First-principles data

Formula & Symmetry & System & Functional & Remark & First plasmon energy Ep (best-conducting or mean polarisation) [eV] \\
\hline
Pd5In4Ga & P4/mmm & wavelength: 800, thickness: 10 & r2SCAN, for the best-conducting or the mean polarisation & above a zero of ε1 at 3.79 eV that is too damped to count & 12.77 \\
trigonal AsGeTe & P3m1 & - & r2SCAN, for the best-conducting or the mean polarisation & above a zero of ε1 at 6.09 eV that is too damped to count & 17.74 \\